First-principles data

Boltzmann equation in r2SCAN predicts that CdTl<sub>2</sub>GeTe<sub>4</sub> (space group #121) has a mean relative phonon linewidth at 300 K (BTE, r2SCAN) of 13.53 %.